Computed values

With DFT (r2SCAN), we obtain for Lu2Au2Cd in P4/mbm, No. 127 (no spin) a volume of 22.1 Å³/atom.

Calculations on Na3VO4 (sodium orthovanadate) in P-43m, No. 215 with DFT (r2SCAN) yield a net magnetic moment of 0.00 μB/atom.

With DFT (r2SCAN), we obtain for AgCd in R-3, No. 148 a net magnetic moment of 0.00 μB/atom.

Calculations on Ca4Cu7P5 in R3m with DFT (r2SCAN) yield a net magnetic moment of 0.00 μB/atom.

Calculations on Gd2MnCl in P3m1 with DFT (PBE) yield a volume of 27.3 Å³/atom.

Calculations on Ca3SbN in Pm-3m, No. 221 with DFT (r2SCAN) yield a shear modulus of 54.1 GPa and a Young's modulus of 126 GPa.

With r²SCAN+rVV10, we obtain for Cs3Sb7 in R-3 a density of 4.73 g/cm³, an energy above competing phases of 47 meV/atom and a cohesive energy of 2.55 eV/atom.

With DFT (r2SCAN), we obtain for Li47N11Te7 in Cm, No. 8 a volume of 12.8 Å³/atom.

With GW (G₀W₀@r²SCAN), we obtain for BaNd2ZnO5 in I4/mcm, No. 140 (remark: 4f levels left out) a calculated band gap of 5.18 eV.

With DFT (r2SCAN), we obtain for Nb4CP3 in P6_3/mmc, No. 194 a formation energy of -1.02 eV/atom.

Calculations on Pr2Lu3Au4 in P63/mcm with DFT (r2SCAN) yield a formation energy of -0.71 eV/atom.

With DFT (r2SCAN), we obtain for LiFe6Ge6 in P6/mmm, No. 191 a largest atomic moment of 2.41 μB, a magnetisation of 0.00 T, a size of the spin polarisation at Fermi level of 0.0 % and a lead of parallel spins over the best other order of -34 meV per magnetic atom.

Calculations on LaBiO2Te in Cmcm, No. 63 with DFT (PBE) yield a volume of 21.7 Å³/atom.

Calculations on LaN2 in I4/mmm, No. 139 with DFT (PBE) yield a formation energy of -0.82 eV/atom.

Calculations on MgGa2Te4 in I-4, No. 82 with r²SCAN+rVV10 yield a net magnetic moment of 0.00 μB/atom.

Calculations on PH2F3 in Cm with r²SCAN+D4 yield a volume of 12.2 Å³/atom.

Calculations on Be2BO2N in P3m1, No. 156 with DFT (PBE) yield a formation energy of -2.14 eV/atom.

Calculations on defect chalcopyrite zinc thiogallate with DFT (r2SCAN) yield a formation energy of -0.89 eV/atom.

With r²SCAN+rVV10, we obtain for PbMn2O3(CO3) in R3, No. 146 a volume of 11.7 Å³/atom.

With DFT (r2SCAN), we obtain for NdOH in P2_1/m, No. 11 a formation energy of -2.32 eV/atom.

Calculations on MgH2SO4F2 in P2_1/m, No. 11 with HSE06+D3 yield a calculated band gap of 8.24 eV.

Calculations on MnFeCu in P4/nmm, No. 129 with DFT (r2SCAN) yield a volume of 12.7 Å³/atom.

Calculations on LaPtP in I4_1md, No. 109 with DFT (PBE) yield a net magnetic moment of 0.00 μB/atom.

With r²SCAN+D4, we obtain for H2SeO3 in P-1, No. 2 a density of 3.18 g/cm³ and an energy above competing phases of 11 meV/atom. As measured, H2SeO3 (orthorhombic, P212121) has a density of 3.004 g/cm³.

Calculations on Ar2KRuF6 in Fm-3m, No. 225 with DFT (r2SCAN) yield a density of 2.89 g/cm³, an energy above competing phases of 14 meV/atom and a cohesive energy of 3.14 eV/atom.

Calculations on Hf4ReOs4Sn in R-3m, No. 166 with DFT (r2SCAN) yield a net magnetic moment of 0.00 μB/atom.

With DFT (r2SCAN), we obtain for LiLuSi in P-62m, No. 189 (no spin) a calculated band gap of 0.00 eV.

Calculations on SbH2SCl3 in P21/m with r²SCAN+D4 yield a net magnetic moment of 0.00 μB/atom.

With r²SCAN+U, we obtain for LiMn2AsO6 in P1, No. 1 a largest atomic moment of 4.10 μB, a magnetisation of 0.00 T and a lead of parallel spins over the best other order of -14 meV per magnetic atom.

With DFT (r2SCAN), we obtain for NbRuB in Pmma a net magnetic moment of 0.00 μB/atom.

Calculations on Eu2InC in P4/mmm, No. 123 with DFT (r2SCAN) yield a volume of 26.9 Å³/atom.

With DFT (PBE), we obtain for Cs3CuSe2 in R-3c a density of 3.85 g/cm³, an energy above competing phases of -37 meV/atom and a cohesive energy of 2.75 eV/atom.